{"formula": "Pb2LaNbO6", "sg": "I4/m", "xc": "WC", "hole effective mass mh* harmonically averaged over directions [m_e]": 0.660}
{"formula": "ordered K2PdTe1.5Se0.5", "sg": "Cm, #8", "xc": "GGA-PBEsol", "remark": "doubtful", "hole effective mass mh* harmonically averaged over directions [m_e]": 0.486}
{"formula": "Sr3TaVO8", "sg": "R3m, #160", "xc": "r²SCAN+D3(BJ)-ATM", "remark": "doubtful", "hole effective mass mh* harmonically averaged over directions [m_e]": 2.455}
{"formula": "GaIn3BAs5", "sg": "Cm, #8", "xc": "HSE", "hole effective mass mh* harmonically averaged over directions [m_e]": 0.086, "excess enthalpy over a mechanical mixture of Cm GaB4As5 and Cm GaIn4As5 [meV per atom]": 108.2}
{"formula": "RbLi2As", "sg": "Fm-3m, #225", "xc": "DFT-LDA", "hole effective mass mh* harmonically averaged over directions [m_e]": 0.237}
{"formula": "ZrSiC2", "sg": "P63mc", "xc": "GGA-PBEsol", "hole effective mass mh* harmonically averaged over directions [m_e]": 0.742}
{"formula": "CsAgTe", "sg": "P-6m2, #187", "xc": "DFT-LDA", "hole effective mass mh* harmonically averaged over directions [m_e]": 0.256, "VRH shear modulus G [GPa]": 17.68, "polycrystalline Young's modulus (Hill) [GPa]": 45.15, "elastic tensor component C11 [GPa]": 79.80, "elastic tensor component C12 [GPa]": 40.34}
{"formula": "MgCdZnTeSe2", "sg": "Pm, #6", "xc": "r²SCAN", "hole effective mass mh* harmonically averaged over directions [m_e]": 0.360, "maximum zone-centre phonon frequency ω_max of the modelled cell [cm-1]": 305.1, "excess enthalpy over a mechanical mixture of R3m MgCdZnTe3 and R3m MgCdZnSe3 [meV per atom]": 11.74}
{"formula": "silver cadmium iodide", "sg": "P-42m, #111", "xc": "GGA-PBEsol", "hole effective mass mh* harmonically averaged over directions [m_e]": 0.538, "VRH shear modulus G [GPa]": 6.20, "polycrystalline Young's modulus (Hill) [GPa]": 16.49, "elastic tensor component C11 [GPa]": 20.60, "elastic tensor component C12 [GPa]": 12.39}
{"formula": "Cd6Se2TeS3", "sg": "P1", "xc": "PBEsol+D3(BJ)", "hole effective mass mh* harmonically averaged over directions [m_e]": 0.228}
{"formula": "In2Al3As3P2", "sg": "Imm2", "xc": "r²SCAN", "hole effective mass mh* harmonically averaged over directions [m_e]": 0.255}
{"formula": "Mg2Cd2Hg2TeS5", "sg": "C2, #5", "xc": "GGA-PBEsol", "hole effective mass mh* harmonically averaged over directions [m_e]": 0.278, "VRH shear modulus G [GPa]": 15.72, "polycrystalline Young's modulus (Hill) [GPa]": 43.03, "maximum zone-centre phonon frequency ω_max of the modelled cell [cm-1]": 335.0, "excess enthalpy over a mechanical mixture of Imm2 MgCdHgS3 and Imm2 MgCdHgTe3 [meV per atom]": 22.34, "polycrystalline Poisson's ratio ν (Hill average)": 0.368}
{"formula": "Ba2MgTeO6", "sg": "Fm-3m, #225", "xc": "OFR2", "remark": "doubtful", "hole effective mass mh* harmonically averaged over directions [m_e]": 1.209}
{"formula": "GaSc3N3As", "sg": "P3m1, #156", "xc": "HSE12s", "remark": "doubtful: the gap is so narrow that the bands may be inverted", "hole effective mass mh* harmonically averaged over directions [m_e]": 0.697}
{"formula": "KAuO", "sg": "I4/mmm, #139", "xc": "DFT-LDA", "hole effective mass mh* harmonically averaged over directions [m_e]": 3.642}
{"formula": "MgAu2S4", "sg": "I41/a, #88", "xc": "GGA-PBEsol", "remark": "doubtful: two programs disagree under PBEsol", "hole effective mass mh* harmonically averaged over directions [m_e]": 0.995}
{"formula": "ordered Cd0.4Hg0.4Zn0.2Te", "sg": "Cm, #8", "xc": "r²SCAN", "hole effective mass mh* harmonically averaged over directions [m_e]": 0.125}
{"formula": "Bi3SbS4Te2", "sg": "Pm, #6", "xc": "rVV10", "hole effective mass mh* harmonically averaged over directions [m_e]": 0.727, "VRH shear modulus G [GPa]": 19.41, "polycrystalline Young's modulus (Hill) [GPa]": 49.25, "maximum zone-centre phonon frequency ω_max of the modelled cell [cm-1]": 231.1, "polycrystalline Poisson's ratio ν (Hill average)": 0.269}
{"formula": "Al7As5Sb2", "sg": "R3m, #160", "xc": "vdW-DF3-opt2", "hole effective mass mh* harmonically averaged over directions [m_e]": 0.280}
{"formula": "SrAs2Se4", "sg": "P1, #1", "xc": "GGA-PBEsol", "hole effective mass mh* harmonically averaged over directions [m_e]": 0.787, "VRH shear modulus G [GPa]": 6.98, "polycrystalline Young's modulus (Hill) [GPa]": 18.66, "maximum zone-centre phonon frequency ω_max of the modelled cell [cm-1]": 270.7, "polycrystalline Poisson's ratio ν (Hill average)": 0.336, "polycrystalline longitudinal sound velocity [km s⁻¹]": 2.456}
{"formula": "PbP2O6", "sg": "C2/m, #12", "xc": "GGA-PBEsol", "hole effective mass mh* harmonically averaged over directions [m_e]": 2.081}
{"formula": "GaPOSeS2", "sg": "P1", "xc": "GGA-PBEsol", "remark": "doubtful", "hole effective mass mh* harmonically averaged over directions [m_e]": 1.224}
{"formula": "GaAl4P2As3", "sg": "Imm2", "xc": "DFT-LDA", "hole effective mass mh* harmonically averaged over directions [m_e]": 0.266}
{"formula": "mercury(II) metavanadate", "sg": "Amm2, #38", "xc": "SOGGA", "remark": "doubtful", "hole effective mass mh* harmonically averaged over directions [m_e]": 2.732}
{"formula": "Al3P2As", "sg": "I-4m2, #119", "xc": "SCAN", "hole effective mass mh* harmonically averaged over directions [m_e]": 0.328}
{"formula": "ordered In0.5Ga0.5AlO3", "sg": "R-3, #148", "xc": "TASK", "remark": "doubtful", "hole effective mass mh* harmonically averaged over directions [m_e]": 1.916}
{"formula": "Sr2InO3F", "sg": "P4/nmm, #129", "xc": "r²SCAN", "hole effective mass mh* harmonically averaged over directions [m_e]": 0.840}
{"formula": "In2Ga5P7", "sg": "R3m", "xc": "GGA-PBEsol", "hole effective mass mh* harmonically averaged over directions [m_e]": 0.266, "VRH shear modulus G [GPa]": 44.39, "polycrystalline Young's modulus (Hill) [GPa]": 111.9, "elastic tensor component C11 [GPa]": 143.1, "elastic tensor component C12 [GPa]": 46.70}
{"formula": "PbB2S4", "sg": "I422, #97", "xc": "r²SCAN", "remark": "doubtful", "hole effective mass mh* harmonically averaged over directions [m_e]": 0.578}
{"formula": "Rb3K3Te2SSe3", "sg": "R3, #146", "xc": "r²SCAN", "hole effective mass mh* harmonically averaged over directions [m_e]": 1.839, "maximum zone-centre phonon frequency ω_max of the modelled cell [cm-1]": 348.6, "excess enthalpy over a mechanical mixture of P3m1 RbKTeSe and P3m1 RbKSSe [meV per atom]": 6.601}
{"formula": "CdBe3Te4", "sg": "Pmm2, #25", "xc": "v2-sregTM", "remark": "doubtful", "hole effective mass mh* harmonically averaged over directions [m_e]": 0.373}
{"formula": "SnPbTi2O6", "sg": "P4mm", "xc": "GGA-PBEsol", "hole effective mass mh* harmonically averaged over directions [m_e]": 0.510, "VRH shear modulus G [GPa]": 31.43, "polycrystalline Young's modulus (Hill) [GPa]": 82.66, "elastic tensor component C11 [GPa]": 205.5, "elastic tensor component C12 [GPa]": 93.21}